rev-vdW-DF2 predicts that hydrogen transfer from CHCCC* to the Sc/Si-terminated ScSi(010) surface (c < a < b axis convention) to give CCCC* and H* (remark: this method missed its lab check) has an intrinsic activation energy of the surface step, from the adsorbed reactant of 1.19 eV.

r2SCAN+rVV10 predicts that Zn/Zr co-substituted wurtzite GaN with cation-site fractions of 8.33% Zn and 8.33% Zr ((0001) film, +2% biaxial strain, one Ga₄₀Zn₄Zr₄N₄₈ SQS) has a cell volume normalized per cation site of 24.00 Å^3, an axial ratio c/a of 1.559, an average internal parameter u of 0.3861 and an in-plane film stress, averaged over the two in-plane directions (tensile > 0) of 7.4 GPa.